Calculations on Lu3ZrO (Pm-3m, no. 221) with r²SCAN+rVV10 yield a compression modulus of 80 GPa.
Calculations on GaO (Imm2, no. 44) with r²SCAN yield a compression modulus of 76 GPa.
Calculations on SrPd2Zn2 (I4/mmm, no. 139) with r²SCAN yield a compression modulus of 80 GPa.
Calculations on MnFe2Cl8 (C2/m, no. 12) with r²SCAN+U+rVV10 yield a compression modulus of 21 GPa.
With r²SCAN+rVV10, we obtain for Bi2Ge3O9 (P63/m) a compression modulus of 58 GPa.
Calculations on SnSiSe3 (C2/m, no. 12) with r²SCAN+rVV10 yield a compression modulus of 25 GPa.
With r²SCAN+rVV10, we obtain for Sc5Ga2Sb (I4/mcm, no. 140) a compression modulus of 80 GPa.
Calculations on ReTeSe (F-43m, no. 216) with r²SCAN+rVV10 yield a compression modulus of 86 GPa.
Calculations on NiTeO4 (P2/c, no. 13) with r²SCAN yield a compression modulus of 170 GPa.
With r²SCAN, we obtain for Sc2VCo3 (R-3m, no. 166) a compression modulus of 162 GPa.
With r²SCAN, we obtain for Rb8SnO6 (P6_3cm, no. 185) a compression modulus of 28 GPa.
With r²SCAN, we obtain for VSbO4 (I41md) a compression modulus of 218 GPa.